First-principles data

Calculations on ordered Zn0.75Hg0.25Sn2 in Pm-3m with r2SCAN (remark: doubtful) yield a N(E) within ~0.4 eV of E_F of 0.303 states/eV per atom.
With rev-vdW-DF2, we obtain for ZrPd2Au in Fmmm a N(E) within ~0.4 eV of E_F of 0.344 states/eV per atom.
With r²SCAN+rVV10, we obtain for CoRuPd2Si2 (cobalt ruthenium palladium silicide) in P-4m2 a N(E) within ~0.4 eV of E_F of 0.550 states/eV per atom, a spin polarisation of the electronic states near the Fermi level of -51.07 % and a largest atomic spin magnetic moment of 1.608 μB.
Calculations on YRu2Si2 in Fmmm with r2SCAN yield a N(E) within ~0.4 eV of E_F of 0.449 states/eV per atom and a max. Γ phonon freq. (computed cell) of 402.1 cm⁻¹.
Calculations on intermetallic Mg4ZnCd3Al4 in P-43m with HSE06 yield a N(E) within ~0.4 eV of E_F of 0.325 states/eV per atom.
Calculations on Ta2NbMoS8 (tantalum niobium molybdenum sulfide) in Pmm2 with LDA yield a N(E) within ~0.4 eV of E_F of 0.570 states/eV per atom.
Calculations on Rh2PdAuNi4Ge4 in I4mm (biaxially strained by +1.6% in the (001) plane, cell otherwise fixed) with HSEsol yield a N(E) within ~0.4 eV of E_F of 0.191 states/eV per atom, an E(ε) − E(0) of 8.952 meV per atom and a mean in-plane stress (negative in compression) of 6.614 GPa.
With optPBE-vdW, we obtain for Ba3Sc2O7 (barium scandium oxide) in I4/mmm a N(E) within ~0.4 eV of E_F of 0.994 states/eV per atom.
Calculations on intermetallic Mg2NiAl3 in P6_3/mmc with r²SCAN+rVV10 yield a N(E) within ~0.4 eV of E_F of 0.299 states/eV per atom.
With HSE06, we obtain for Ba6In2ON in Fm-3m a N(E) within ~0.4 eV of E_F of 0.768 states/eV per atom, a G_VRH of 11.36 GPa, a Hill-averaged Young's modulus of 30.53 GPa, a max. Γ phonon freq. (computed cell) of 272.8 cm⁻¹, a Poisson's ratio (Voigt–Reuss–Hill average) of 0.344 and a longitudinal wave speed c_L in a polycrystal of 3.011 km/s.
Calculations on PdRhCo3 in Cmmm with r2SCAN yield a N(E) within ~0.4 eV of E_F of 0.932 states/eV per atom, a spin polarisation of the electronic states near the Fermi level of -57.44 % and a largest atomic spin magnetic moment of 2.051 μB.
Calculations on Y6In2GaP3 in C2/m with PBEsol yield a N(E) within ~0.4 eV of E_F of 0.496 states/eV per atom.
Calculations on Ba4SbP in Cmcm with HSE06 (remark: doubtful) yield a N(E) within ~0.4 eV of E_F of 0.392 states/eV per atom.
Calculations on intermetallic HfPd2Al in I4/mmm with PBEsol yield a N(E) within ~0.4 eV of E_F of 0.541 states/eV per atom and a total-energy difference E − E_Fm-3m of 0.46 meV per atom.
Calculations on intermetallic MnFePt2Ni4 in C222 with LDA yield a N(E) within ~0.4 eV of E_F of 1.323 states/eV per atom, a spin polarisation of the electronic states near the Fermi level of -11.80 % and a largest atomic spin magnetic moment of 3.156 μB.
Calculations on MoSnS3Se in C2/m with mBEEF yield a N(E) within ~0.4 eV of E_F of 0.484 states/eV per atom.
With HSE12s, we obtain for intermetallic Nb5Co in P2/m (remark: doubtful: the cell isn't fully relaxed) a N(E) within ~0.4 eV of E_F of 0.757 states/eV per atom.
Calculations on intermetallic Cu4In3AuSn4 in I-42m with r2SCAN (remark: doubtful) yield a N(E) within ~0.4 eV of E_F of 0.357 states/eV per atom and an energy relative to the composition-weighted average of CuInSn and CuAuSn in their P42/mmc forms of 2.070 meV per atom.
With HSE06, we obtain for intermetallic Co2RhNi3Cd6 in Immm (fixed Co2RhNi3Zn6 cell) a N(E) within ~0.4 eV of E_F of 0.331 states/eV per atom.
With r2SCAN, we obtain for intermetallic TaNbCo6Al4 in I4/mmm ((001)-plane biaxial strain: -1.5%) a N(E) within ~0.4 eV of E_F of 0.459 states/eV per atom, an E(ε) − E(0) of 6.781 meV per atom and a mean in-plane stress (negative in compression) of -5.922 GPa.
With r2SCAN, we obtain for intermetallic Ta2V2AlSn in C2/m a N(E) within ~0.4 eV of E_F of 0.735 states/eV per atom, a max. Γ phonon freq. (computed cell) of 486.0 cm⁻¹ and an energy relative to the composition-weighted average of TaVSn and TaVAl in their Imma forms of -18.14 meV per atom.
Calculations on Zn2Sn2AsBiSb2 in C2 with LDA yield a N(E) within ~0.4 eV of E_F of 0.077 states/eV per atom, a max. Γ phonon freq. (computed cell) of 241.5 cm⁻¹ and an energy relative to the composition-weighted average of Zn2Sn2AsSb3 and Zn2Sn2AsBi3 in their C2 forms of -2.038 meV per atom.
Calculations on C16 RhZr2 with PBEsol yield a N(E) within ~0.4 eV of E_F of 1.244 states/eV per atom.
With MGGAC, we obtain for intermetallic Ga2AlBi3 in Pmm2 a N(E) within ~0.4 eV of E_F of 0.047 states/eV per atom.